First-principles data

Formula; System; Theory; Remark; Change in the electron barrier on polarization switching (pointing away from the electrode minus toward it) [eV]
polar Pca2_1 Hf0.5Zr0.5O2(001) slab between two TiC(110) electrodes held at the same potential; 8 cation planes thick, ordered alloy, rock-salt TiC strained to fit the film, single domain, polarization counted from cubic fluorite; TASK on r2SCAN+rVV10 geometries; "the same calculation in r2SCAN+rVV10 missed its lab check; an electrode reconstructed; an interface reacted; includes any change in the interface's bonding"; 0.69
ferroelectric Pca2_1 Hf0.5Zr0.5O2(001) film sandwiched between Mo(110) electrodes under short-circuit conditions; 8 cation planes thick, ordered alloy, bcc Mo strained to fit the film, abrupt single-domain model, polarization counted from cubic fluorite, with Mg in place of all the outermost cations and 1 O removed for each outermost cation at its top interface, at the top electrode; LDA on r2SCAN+rVV10 geometries; "the same calculation in r2SCAN+rVV10 missed its lab check; includes any change in the interface's bonding"; 0.17
shorted metal-ferroelectric-metal structure of Pca2_1 Hf0.5Zr0.5O2(001) with Ti-terminated TiN(111) as top and bottom electrodes; 8 cation planes thick, ordered alloy, rock-salt TiN strained to fit the film, single domain, polarization counted from cubic fluorite, with Al in place of all the outermost cations and 1/2 O removed for each outermost cation at its top interface, at the top electrode; LDA on r2SCAN+rVV10 geometries; "the same calculation in r2SCAN+rVV10 missed its lab check; an interface reacted; includes any change in the interface's bonding"; 0.88